First-principles data

According to DFT-PBEsol, perovskite BaZrO3 with 2 Nb for Zr and 1 Ba vacancy in 8 formula units (lowest arrangement found, stress-free, space group R-3m, pseudocubic axes a ≤ b ≤ c, single domain at 0 K and fixed strain) (remark: not checked against measurements) has a c-axis relative permittivity between −1 and +1 MV/cm of 88.4, a ΔP_c at 1 MV/cm of 7.74 μC/cm² and an energy storage density at 1 MV/cm along c of 3.64 J/cm³.
According to RPBE, a single Mo atom adsorbed on the Au(111) surface at a biaxial tensile strain of 1.5% (remark: not checked against measurements) has a ΔE_hop, easy direction of 0.050 eV and an activation energy for adatom exchange with a surface atom of 0.236 eV.
At the LAK with a full core hole on r2SCAN geometries level, an O atom (neighbours Zn at 1.96 Å (which has 5 O), Zn at 1.99 Å (4 O), Zn at 2.00 Å (4 O), In at 2.21 Å (6 O)) in InGaZnO4 quenched into the amorphous state at 3 K ps⁻¹ (melt-quench model no. 6, without defects, 1 eV smearing, energy calibration from the experimental ZnO peak position) (remark: such values missed their lab check; a learned potential made the glass) shows a X-ray absorption onset E_onset at the O K edge (0.25 Mb criterion) of 531.62 eV, an O K-edge absorption centroid position in the 528–548 eV window of 538.55 eV, an energy position of peak 1 of 4 in the O K-edge X-ray absorption near-edge structure of 533.9 eV, an energy of the 2nd of 4 maxima in the oxygen K-edge X-ray absorption spectrum of 537.3 eV, an E_peak (O K-edge absorption, peak 3 of 4) of 539.4 eV and an O K-edge XAS peak position (4th of 4 peaks) of 542.7 eV.
According to PBEsol + transition-state theory with r2SCAN vibrations, the Si adatom on Ni/Si-terminated δ-Ni2Si(001) (ideal cut, lowest-energy termination) (remark: the same calculation in r2SCAN missed its lab check on pure metals' adatoms; its lowest form is Si on Ni's site plus Ni adatom; this ideal face wouldn't be stable in equilibrium) has a log10 of the defect diffusivity perpendicular to [010] in cm²/s at 300 °C of -8.8, a log10 surface mass diffusivity δD [cm³/s], stoichiometric crystal, across [010], 100 °C of -31.5, a log10 surface mass diffusivity δD [cm³/s], stoichiometric crystal, across [010], 300 °C of -23.8 and a log10 surface mass diffusivity δD [cm³/s], stoichiometric crystal, across [010], 400 °C of -21.6.
According to LC-ωPBE-D3(BJ)/SMD//B3LYP-D4, the H3PO4-assisted hydrolysis of the Si–Si bond in the silicon cluster model Si(SiH3)3-SiH3 in aqueous solution (microsolvated by 3 extra waters, 1 mol/L etchant, associative route) (remark: this method missed its lab check; the change with temperature is unreliable) has a log10(k_Eyring/s⁻¹) per bond at 80 °C with 1 mol/L etchant of -15.6 and a log10(k_Eyring/s⁻¹) per bond at 160 °C with 1 mol/L etchant of -12.1.
According to DFT-r2SCAN, one excess Au atom in hexagonal NTa [No. 187] (in a N site, the original N pushed off it) has a Bader charge on Au of -0.93 e, an Au magnetic moment of 0.09 Bohr magnetons, a relaxation volume of 28.6 Å³, a shortest gold-nitrogen distance of 2.04 Å and a shortest gold-tantalum distance of 2.42 Å.
According to optB86b-vdW, an R-type GaS bilayer shifted halfway from AbbA BccB to AbbA CaaC stacking (in-plane lattice strained -2% along both axes, site letters run upward, cations lowercase and anions uppercase) (remark: not checked against measurements) has a total energy relative to the AbbA BccB-stacked bilayer of 12.15 meV per unit cell and an interlayer distance between facing atomic planes of 3.258 Å.
At the DFT-HSE06 level, K at an interstitial site (K_i) in macedonite (O3PbTi) (remark: a lower state may be missing; this method missed its lab check on levels) shows a PL FWHM (300 K, hole capture, initial charge 0) of 0.60 eV.
According to r2SCAN on r2SCAN+rVV10 geometries, an N atom (in C4H12N2Ti; bonded to 2 C and Ti; one of 2 alike) of the adsorbed product of the step Ti(NMe2)3* → Ti(NMe2)2* + NMe2* (earlier: Ti(NMe2)4 dissociates at its bond to NMe2) on bare Cu(111) (coverage 1.14 per nm²) (remark: the product may have lower forms; the hole is probably overscreened in this small cell) has a final-state Bader charge of N, including the core-hole charge of -1.19 e and an increase in the adsorbate's Bader electron population with the core hole (an overestimate of the charge transfer) of 0.81.
According to PBEsol on r2SCAN geometries, vanadium diffusing interstitially in orthorhombic Si2Zr [No. 63] (c < a < b setting) has a magnetic moment of V at the transition state of 0 Bohr magnetons.
According to DFT-HSE06, interstitial H near the Al2O3/Si(001) interface (d = 1.0 Å into a-Al2O3 from the lower Si(001) interface (#2), bound to 1 O (q = +1) and to 1 Si (q = -1)) (remark: one site in one model; its depth differs with its charge) has a total spin magnetic moment (q = -1) of 0.00 Bohr magnetons, a d(H–Si), shortest bond of the H atom, q = -1 of 1.536 Å and an IAO partial charge on H (charge state -1) of -0.20 e.
According to ωB97M-V//ωB97X-D3(BJ), the reactant complex of the gas-phase ligand exchange Sn(N(CH3)2)4 + AlCl3 → Sn(N(CH3)2)3Cl + Al(N(CH3)2)Cl2 (spin multiplicity 1) (remark: not checked against measurements) has a ΔH_298 with respect to the isolated reactants of -191.5 kJ/mol.
At the DFT (LDA) level, anatase TiO2 with 3 B for Ti and 1 interstitial B in 12 formula units (lowest arrangement found, stress-free, space group P1, the ideal anatase cell's axes a ≤ b, single domain at 0 K and fixed strain) (remark: the same calculation in r2SCAN+rVV10 missed its lab check) shows an effective k value along b over ±1 MV/cm of 24.0, an electric-field-induced polarisation at 1 MV/cm along the stiffer of +b and −b of 2.02 μC/cm², an energy storage density at 1 MV/cm along b, in the stiffer direction of 1.00 J/cm³, a P(1 MV/cm) − P(0) along the softer sense of b of 2.06 μC/cm² and a charged energy density for a b-axis field of 1 MV/cm with the dielectrically softer polarity of 1.02 J/cm³.
At the B2GP-PLYP-D3(BJ)//ωB97X-D3(BJ) level, the gas-phase dissociative ionization e⁻ + Fe(CO)4(PMe3) → Fe(CO)4 + PMe3⁺ + 2 e⁻ (remark: not checked against measurements; the double hybrid and the other functionals disagree; a ground state's spin is unsure; spin-contaminated) shows a thermodynamic energy threshold E_thr at 0 K of 11.83 eV.
At the r2SCAN+rVV10 level, a slab model of the orthorhombic Pca21 ZrO2 (100) surface (free-standing, 6 cation layers) (c-polar, 1×2 surface cell (51 Å²), clean faces, 1 Y_Zr + 1 H_i, both at the second cation layer) (remark: not checked against measurements; the doped film is only metastable; includes a move of the H to the surface; the k-mesh can miss a band edge) shows an ionization energy (IE) on the side nearer the dopant atoms of 6.19 eV, an IP (far surface) of 7.58 eV, an electron affinity (EA) at the face closest to the dopants of 2.83 eV, an electron affinity (E_vac − E_C), far face of 4.21 eV and a calculated E_g (counting any surface states) of 3.37 eV.
At the DFT-HSE06 level, interstitial Ta in α-Al2O3 [R-3c] (charge +2, spin 1/2, about Ci symmetry, nucleus: Al with 6 O at 1.80 to 2.00 Å, 2.91 Å from the atom with the most spin, mean of 2 alike) (remark: this charge is never the stable one; the sign means little, as η is near 1) shows an e²qQ/h of ²⁷Al of 3.22 MHz and a nuclear quadrupole coupling asymmetry η of 0.91.
According to HSE06 on r2SCAN geometries, interstitially incorporated Ir in amorphous GeSe (+2 charge state, Fermi level at the middle of the gap, averaged over supercells using the most stable site in each) (remark: not checked against measurements; a learned potential made the glass; charge or spin leaves the guest in some cells) has a solution energy relative to a free Ir atom of -6.83 eV.
At the RPBE on r2SCAN geometries level, the recoil ejection of F from the surface of clean Ge(100)-p(2×2) buckled-dimer surface after addition of 3.1 HF per nm² (PKA: outermost F with 1 F–Ge bond to the surface, direction: outward normal, cell: 1.28 nm², temperature: 0 K) (remark: the same calculation in r2SCAN missed its lab check on differences between elements' cohesive energies) shows an unrelaxed removal energy of neutral F (all atoms fixed) of 4.65 eV.
At the rev-vdW-DF2 level, RuF5 adsorbed on Ru/Si-terminated CsCl-type RuSi(110) precovered with 7.2 CH3 per nm² (supercell area of 0.97 nm²) (remark: the surface itself rearranges; the layer rearranges into a higher form than its reference, and a lower one may exist) shows a Bader net charge Q_ads of -2.19 e, an adsorbate-induced work function change of 0.94 eV and a largest harmonic frequency of the adsorbed species of 593 1/cm.
At the DD-PBE0 on HSE06 geometries level, Ir at an interstitial site (Ir_i) in AsGa (charge +2, spin 1/2, about Cs symmetry, nucleus: As with 4 Ga at 2.45 to 2.46 Å, 6.16 Å from the atom with the most spin, mean of 2 alike) (remark: the isotropic part lacks core polarization) shows an isotropic part of the ⁷⁵As hyperfine interaction of 40.6 MHz and a ⁷⁵As anisotropic HFCC (A∥ − A_iso)/2 of 6.21 MHz.
According to ωB97M-V/C-PCM//B3LYP-D4, Ti–O bond cleavage in Ti(OH)F2-OTi(OH)3 (a cluster model of TiO2) by H3PO4 in aqueous solution (extra explicit waters: 3, etchant: 1 M, path: new group binds to the metal first) (remark: this method missed its lab check; the metal has fewer neighbors than in many solids, so may react far more easily than its film; the metal may hold too few waters; ωB97M-V's barriers on metals are below measured ones; forms with a further bridge, which can be much lower, were left out) has a Gibbs energy of activation at 25 °C taken as the largest increase from the reactants or any preceding minimum of 73.7 kJ/mol and a log10(k_Eyring/s⁻¹) per bond at 25 °C with 1 mol/L etchant of -0.1.
According to TASK on r2SCAN+rVV10 geometries, HfS2 (P-3m1) with 1.04% of the S sites occupied by Cl (3.1×10²⁰ cm⁻³) (layered bulk crystal, periodic neutral dopants, pristine r2SCAN+rVV10 cell, no SOC) (remark: the same calculation in HSE06 missed its lab check) has a c-axis electron conductivity mass of the pristine host under equivalent rigid-band n-type doping of 2.86 m_e and an optical effective mass perpendicular to the c axis (undoped host, rigid bands, same electron concentration) of 0.492 m_e.
According to HISS, a vacancy of P in zinc-blende GaP [F-43m] (net spin 0 μB at charge +3 and 1 μB at charge +2) (remark: one charge is never the lowest (negative U); this method missed its lab check) has a (2+/3+) charge transition level above the VBM of 0.47 eV and a (2+/3+) charge transition level below the CBM of 2.07 eV.
According to r2SCAN+rVV10, Re3 cluster on defective freestanding 1L-MoS2, with 1 of every 16 top-face S atoms missing (remark: this method missed its lab check; reactions weren't searched for, so a lower one may exist) has an energy of the configuration with broken surface bonds relative to the lowest-energy intact one of -1.81 eV.
At the DFT-HSE06 level, the H-S pair (H_i–S_N) in cubic BN [No. 216] (ground-state configuration in each charge state) (remark: not checked against measurements) shows a relaxation volume of the defect with charge 0 of 12.8 Å³, a formation energy sensitivity to equibiaxial tensile strain in the (001) plane for the defect with charge 0, ∂E_form/∂ε of -503 meV/%, a rate of change of the formation energy with uniaxial-stress tensile strain along [110], q = 0, lowest value over orientations of -257 meV/% and a rate of change of the formation energy with uniaxial-stress tensile strain along [110], q = 0, highest value over orientations of -251 meV/%.
At the DFT-r2SCAN level, O_i defect in amorphous In-Ga-Zn oxide, cation ratio In:Ga:Zn = 2:1:1 (charge -2, as an oxide ion, with O bonded to Zn at 1.93 Å, Ga at 2.03 Å, In at 2.29 Å, In at 2.41 Å) (remark: a learned potential made the glass) shows a harmonic wavenumber of the highest localised defect vibration (host immobilised) of 506 1/cm and a Bader partial charge on that oxygen of -1.29 e.
According to ωB97M-V/SMD//B3LYP-D4, the intermediate in the aqueous cleavage of the Si-C bond of Si(OH)2-CH2 in the ring Si(OH)2CH2(SiH2CH2) (a cluster model of SiC or SiCO) by F⁻ (3 further explicit waters, etchant at 1 mol/L, associative path; at this point: adduct) has a Si(central)–C(leaving) Wiberg index of 0.65, an IAO atomic charge at the Si centre of 1.69 e, an IAO partial charge of the leaving carbon atom of -1.12 e and a Wiberg bond index (WBI) for the new Si-F bond of 0.40.
According to HISS, the N-Ti pair (N_i–Ti_Hf) in monoclinic HfO2 (N↑ − N↓ equivalent to 0 μB at q = -1 and 1 μB at q = -2, higher-lying local minimum at q = -2) (remark: one charge is never the lowest (negative U); one vibration describes it poorly; the host also self-traps holes; such values missed their lab check) has a PL FWHM (0 K, hole capture, initial charge -2) of 0.44 eV.
At the LAK on r2SCAN geometries level, a Zn atom (bonded to 4 O; 2.63 Å from the defect) at interstitial H (charge -1; as a hydroxyl; nearest metals Ga at 2.2 Å, Ga at 2.5 Å, Zn at 2.6 Å, Zn at 2.6 Å and Zn at 2.9 Å) in a-Ga-Zn-O (cation ratio Ga:Zn = 1:5) (remark: such values missed their lab check; a learned potential made the glass; it may ionize in a larger cell; metals trap two of the electrons, and in HSE06 such forms are almost never as stable as charge +1) shows a C_Q(⁶⁷Zn) of 7.4 MHz.
At the LC-ωPBE-D3(BJ)/SMD//B3LYP-D4 level, the OH⁻-mediated scission of the Si-O bond in Si(OH)3-OH, in water (microsolvated by 2 extra waters, 1 mol/L etchant, associative route) (remark: this method missed its lab check; the change with temperature is unreliable) shows a log10(k_Eyring/s⁻¹) per bond at 80 °C with 1 mol/L etchant of 5.8.
At the DFT-HSE06 level, Ag incorporated on the Si sublattice (Ag_Si) in 4H-CSi [No. 186] (4H polytype, charge +1, spin 1, on the hexagonal site of Si, about C1 symmetry, nucleus: C with 3 Si at 1.85 to 1.89 Å and 1 Ag at 2.12 Å, 3.51 Å from the atom with the most spin) shows a ¹³C hyperfine A-tensor eigenvalue closest to zero of -1.02 MHz, an intermediate-magnitude principal value of the ¹³C hyperfine tensor of 1.72 MHz, a largest-magnitude principal component of the carbon-13 HFC tensor of 41.6 MHz and a core-polarization correction to the ¹³C Fermi-contact hyperfine coupling of -16.6 MHz.
According to B3LYP-D4/C-PCM, the third transition state in the aqueous cleavage of the In-O bond of In(OH)2(H2O)-OIn(OH)2(H2O) (a cluster model of In2O3) by oxalic acid (3 further explicit waters, etchant at 1 mol/L, a path on which the metal first binds the new group; at this point: In-O breaks) has an In–O distance to the leaving group of 2.914 Å and an absolute value of the imaginary frequency of 66 1/cm.